| Compound | Symmetry | System | Functional | Remark | Substitution energy [eV] |
|---|---|---|---|---|---|
| Al2CuNi | Fm-3m | zinc substituting for aluminum, 1 of 16 replaced | rVV10 | doubtful: it includes the strain energy of another functional's geometry | 0.46 |